Computed values

Task: estimate the DFT-r2SCAN result for Nb7VO20 (space group Immm).
Answer: volume 13.9 Å³/atom

Q: What does DFT-r2SCAN give for SnAuLa (space group F-43m, #216)?
A: The net moment is 0.00 μB/atom.

Q: What does r2SCAN+rVV10 give for BiYTe<sub>3</sub> (space group R-3, #148)?
A: The shear modulus is 15 GPa and the Young's modulus is 41 GPa.

Q: What does DFT-PBEsol give for a neutral Ga vacancy in Ni2PtGa (space group P4/mmm)?
A: The change of the net moment by a vacancy is 1.35 μB.

Task: estimate the the study of a defect (r2SCAN+rVV10, against HSE06's band edges) result for interstitial H in BC2N (space group R3m).
Answer: defect's formation energy in mid-gap, under the growth that favours it 5.09 eV

Q: What does DFT-r2SCAN give for TaZrC<sub>2</sub> (space group R-3m, #166)?
A: The energy of formation is -0.89 eV/atom.

Task: estimate the DFT-r2SCAN result for HfThO<sub>4</sub> (space group P2/c, #13).
Answer: density 9.68 g/cm³, energy above competing phases 45 meV/atom and cohesive energy 7.90 eV/atom

Q: What does DFT-HSE06 give for TaAgO<sub>3</sub> (space group Pnn2, #34)?
A: The calculated band gap is 2.78 eV.

Task: estimate the DFT-r2SCAN result for Ir<sub>6</sub>Rh (space group R-3, #148).
Answer: volume 14.1 Å³/atom

Q: What does HSEsol give for Ni<sub>16</sub>EuBa<sub>15</sub>O<sub>32</sub> (space group Pm, #6)?
A: The volume is 15.6 Å³/atom.

Q: What does DFT-r2SCAN give for the (100) surface of SnSiO<sub>3</sub> (space group P2<sub>1</sub>/c, #14)?
A: The ionization energy is 6.45 eV.

Q: What does r2SCAN+rVV10 give for BaMg3GeBiI (space group P-3m1)?
A: The shear modulus is 16 GPa and the Young's modulus is 41 GPa.